Simulation summary

Calculations on the (110) surface of Cs2MgSnSe2S2 (space group P-421m) with r2SCAN+rVV10 yield a surface energy of 0.25 J/m2.
Calculations on trigonal Cr24KS36 (space group P-3m1) with r²SCAN yield a density of 3.24 g/cm³, an energy above competing phases of 47 meV/atom, a cohesive energy of 4.15 eV/atom and a states at Fermi level of 0.12 per eV per atom.
Calculations on monoclinic Ge4OsRh7 (space group Pm) with r²SCAN yield a net magnetic moment of 0.00 μB/atom.
With HSE06, we obtain for monoclinic Ba3La9NO15 (space group Pm) a theoretical band gap of 2.99 eV.
With r²SCAN, we obtain for tetragonal CoFe4Te4 (space group I4) (remark: the magnetic order is undecided) a net magnetic moment of 0.00 μB/atom.
With r²SCAN, we obtain for hexagonal N12NaNb6S6Ti3Zr6 (space group P-62m) a formation energy of -1.62 eV/atom.
With r²SCAN, we obtain for trigonal BaC2 (space group P3121) a density of 3.84 g/cm³, an energy above competing phases of 49 meV/atom and a cohesive energy of 5.84 eV/atom. When BaC2 (I4/mmm) is measured, the density is 3.9 g/cm³ (X-ray density).
Calculations on the (110) surface of La3Y2Al3O12 (space group Ia-3d) with PBEsol yield an ionization energy of 4.04 eV.
With r2SCAN+U, we obtain for monoclinic AgAu2O12V3 (space group C2/c) a net magnetic moment of 0.00 μB/atom.
With r²SCAN, we obtain for monoclinic Cu2GeS3 (space group Cc) a density of 4.48 g/cm³, an energy above competing phases of 9 meV/atom and a cohesive energy of 3.83 eV/atom. In experiments on Cu2GeS3 (Cc), the density is 4.36 g/cm³.
Calculations on ZnTa2O6 (space group Pbcn) with HSE06 yield a theoretical band gap of 4.75 eV. Experimentally, ZnTa2O6 (Pbcn) has a band gap of 4.36 eV.
With r²SCAN, we obtain for cubic Al4Ba4Si16Zn3 (space group P-43n) a bulk modulus of 68 GPa.
With r²SCAN, we obtain for rhombohedral Ga2GeLi2O8Ti (space group R3) a density of 3.74 g/cm³, an energy above competing phases of 28 meV/atom and a cohesive energy of 5.23 eV/atom.
With r2SCAN+rVV10, we obtain for tetragonal AgAlMg2Se4 (space group I-42m) a theoretical band gap of 2.38 eV.
Calculations on tetragonal Co2MnSb2Ti (space group I-42d) with r²SCAN yield a shear modulus of 69 GPa and a Young's modulus of 175 GPa.
With r²SCAN, we obtain for CaBe3O4 (space group P-62c) a density of 2.79 g/cm³, an energy above competing phases of 77 meV/atom and a cohesive energy of 6.05 eV/atom.
With r2SCAN+rVV10, we obtain for monoclinic As22InMoSe24Te12 (space group Pm) a shear modulus of 18 GPa and a Young's modulus of 45 GPa.
Calculations on the (010) facet of monoclinic GeLi2S2Se2Zn (space group Pc) with HSE06, as a correction to r2SCAN+rVV10 yield an ionisation energy by HSE06 of 6.72 eV and an electron affinity by HSE06 of 3.40 eV.
With r²SCAN, we obtain for orthorhombic InLiTe2 (space group Pna21) a bulk modulus of 25 GPa.
With r²SCAN, we obtain for the (103) facet of tetragonal Ga2La2O7Sr (space group I4/mmm) a surface energy of 1.27 J/m2.
With HSE06+D3, we obtain for orthorhombic O5Pb2U (space group Immm) a theoretical band gap with spin-orbit coupling of 2.96 eV.
Calculations on Cs8Na2In2OS7 (space group P1) with r2SCAN+rVV10 yield a density of 3.99 g/cm³, an energy above competing phases of 19 meV/atom and a cohesive energy of 3.26 eV/atom.
Calculations on tetragonal BeCu2S4Sn (space group I-4) with DD-r2SCANH with spin-orbit coupling yield a theoretical band gap of 1.69 eV.
With r²SCAN, we obtain for monoclinic AlBa2Ir2 (space group C2/c) a shear modulus of 24 GPa and a Young's modulus of 65 GPa.
With r²SCAN, we obtain for the (01-18) facet of rhombohedral AcCsTe4Th2 (space group R-3m) a work function of 2.49 eV.
With r²SCAN, we obtain for hexagonal PtTl2 (space group P63/mmc) a formation energy of 0.03 eV/atom.
Calculations on monoclinic H2LiP3 (space group Cc) with r²SCAN yield a formation energy of -0.22 eV/atom.
Calculations on trigonal CdO6PbTe (space group P312) (atoms: as cut) with G0W0@r2SCAN yield a theoretical band gap by G0W0 of 2.44 eV.
With r²SCAN, we obtain for cubic CuGaHf (space group F-43m) (elements: metals) (remark: another defect is cheaper) an energy of the cheapest swap of two unlike atoms of 1.74 eV.
With r²SCAN, we obtain for monoclinic O31Sr32 (space group P2/m) a bulk modulus of 89 GPa.
Calculations on the (010) surface of Li2ZnSiS4 (space group Pmn21) (atoms: as cut) with HSE06, as a correction to r2SCAN+rVV10 yield an ionisation energy by HSE06 of 5.72 eV and an electron affinity by HSE06 of 1.57 eV.
Calculations on Al2Mo3O12 (space group Pbcn) with r²SCAN yield a formation energy of -2.46 eV/atom.